Calculated properties

compound & space group & system & functional & remark & result \\
\hline
ordered Cd0.5Zn0.5Te & No. 156 & - & r2SCAN + SOC & - & undoped Seebeck coefficient (a, 600 K) -508 μV/K; undoped Seebeck coefficient (a, 900 K) -371 μV/K; undoped Seebeck coefficient (c, 600 K) -738 μV/K; undoped Seebeck coefficient (c, 900 K) -470 μV/K \\
Fe2BaO4 & No. 36 & - & r2SCAN+U & - & isochoric specific heat at 298 K 0.442 J/(g K) \\
La2Te2S & No. 36 & hole transport & HSE06 + SOC & - & Seebeck coefficient at 900 K (doping 1e+18 per cm³) 707 μV/K; Seebeck coefficient at 900 K (doping 1e+19 per cm³) 509 μV/K; Seebeck coefficient at 900 K (doping 1e+20 per cm³) 313 μV/K; Seebeck coefficient at 900 K (doping 1e+21 per cm³) 135 μV/K \\
Rb2KYF6 & P21/c & holes & r2SCAN + SOC & The holes are so heavy that they may hop rather than move in bands, which the calculation assumes & Seebeck coefficient at 600 K (doping 1e+18 per cm³) 919 μV/K; Seebeck coefficient at 600 K (doping 1e+19 per cm³) 721 μV/K; Seebeck coefficient at 600 K (doping 1e+20 per cm³) 523 μV/K; Seebeck coefficient at 600 K (doping 1e+21 per cm³) 326 μV/K \\
cubic Laves phase Ni2La & - & - & r²SCAN & - & resistivity rise at 300 K 0.35 % per K; resistivity at 77 K 6.8 μΩ cm; resistivity of 8nm wire along best of three axes at 300 K 43 μΩ cm; current weighted mean free path at 300 K 5.0 nm; Drude lifetime at 300 K 11 fs; electronic thermal conductivity by Wiedemann Franz at 300 K 22 W/(m K) \\
Ga5As3Se3 & Pmm2 & - & r2SCAN and r2SCAN+rVV10 & - & electronic permittivity 8.92; ionic permittivity 2.83; refractive index 2.99; birefringence 0.044; reflectance below the gap 0.248; electronic polarisability 45.0 Å³ per formula unit \\
Al3CuSe5 & No. 1 & at 600 kelvin & r²SCAN & - & frequency below which heat is carried in 100 nm grains (50%) 40 cm-1; frequency below which heat is carried in 100 nm grains (90%) 97 cm-1 \\
karrooite (MgTi2O5) & Cmcm & - & r²SCAN & - & band gap's slope at 300 K -0.40 meV/K; band gap's zero point shift -545 meV; band gap's shift at 300 K -592 meV; band gap's change from 0 to 300 K -47 meV; mean electronic permittivity 4.70 \\
Ca4PtO6 & R-3c & - & r²SCAN & - & highest mode slope 5.0 cm-1/GPa; highest mode Gruneisen parameter 0.95; least Gruneisen parameter of modes from 50 cm-1 0.61; bulk modulus 118 GPa \\
Zn2GeSiP4 & No. 82 & at 300 kelvin & r²SCAN & - & lattice thermal conductivity (a) 31 W/(m K); lattice thermal conductivity (b) 31 W/(m K); lattice thermal conductivity (c) 29 W/(m K) \\
RbC8 & No. 70 & - & HSE06 + SOC & - & undoped Seebeck coefficient (300 K) -5 μV/K; undoped Seebeck coefficient (600 K) -11 μV/K; undoped Seebeck coefficient (900 K) -16 μV/K \\
buetschliite-type K2MnSe2O6 & - & at 300 kelvin & r2SCAN+U & - & median free path (heat carriers) 3.3 nm; median speed (heat carriers) 2.4 km/s; median lifetime (heat carriers) 1.3 ps \\